Simulation summary

| formula | space group | case | method | remark | result |
|---|---|---|---|---|---|
| Cr2Sr2O5 | Pmmm, #47 | ferromagnetic order | optB86b-vdW | doubtful | magnetization M 0.54 μ_B/atom |
| Ta3Pd | Cmmm | - | HSE06 | - | enthalpy of formation -0.20 eV atom⁻¹ |
| Pd3SeS5 | R3, #146 | biaxial ε∥ = -2%, (0001) plane | rev-vdW-DF2 | - | calculated VBM–CBM gap 0.00 eV |
| MnRuRhGe | F-43m | - | PBEsol | - | N(E) within ~0.2 eV of EF 0.595 states/eV per atom; average band velocity magnitude at EF 2.291 10⁵ m/s; spin polarisation of the electronic states near the Fermi level 95.12 %; GH 99.10 GPa; Hill-averaged Young's modulus 261.0 GPa; C11 331.9 GPa |
| SrS3 | Aea2, #41 | biaxial ε∥ = -2.4%, (001) plane | vdW-DF3-opt1 | - | reciprocal of the direction-averaged inverse hole effective mass 0.776 m₀ |
| Sc2YAlN4 | Cm | - | PET-OMat-S (machine-learned potential) | - | volume per atom 12.0 Å^3/atom |
| ZrHf2O | Cc, #9 | - | PBEsol | - | Debye temperature from elastic constants 334.4 K |
| Pd6NiZn | P4/mmm, #123 | - | PBEsol | - | N(E) within ~0.2 eV of EF 1.467 states/eV per atom; spin polarisation of the electronic states near the Fermi level -14.78 %; highest spin moment of any atom 0.212 Bohr magnetons |
| TaY3S7 | Cmcm, #63 | - | MACE-MPA-0 (machine-learned potential) | without LO-TO splitting | ω_max(Γ) 422 cm^-1 |
| InCaF6 | Fm-3m, #225 | - | PET-MAD-S 1.6 (machine-learned potential) | - | GH 19.00 GPa; Hill-averaged Young's modulus 51.20 GPa; C11 135.3 GPa; C12 16.23 GPa; C44 6.58 GPa; Poisson's ratio (Hill) 0.347 |
| Pt5Cr | P4/mmm, #123 | biaxial ε∥ = +0.5%, (001) plane | PBEsol+SOC | doubtful: the run may have ended in a false, metastable or unconverged electronic or spin state | magnetization M 0.03 μ_B/atom |
| Ca3GdNP2 | Immm | - | optPBE-vdW | - | volume per atom 22.8 Å^3/atom |
| Li5PS | P4/mmm, #123 | - | r2SCAN | - | me* 0.51 m₀ |
| Al3Cu3Ag2Ni2 | Cm, #8 | - | PET-OMat-S (machine-learned potential) | - | minimum optical phonon frequency ω_min at the Γ point (imaginary modes negative) 65.15 cm^-1 |
| GeSn3TeSe3 | Imma, #74 | Imma ordered phase, 50% dissimilar pairs | PBEsol | - | volume per atom 26.3 Å^3/atom |
| MoHfCN | P3m1, #156 | - | r2SCAN | - | volume per atom 11.4 Å^3/atom |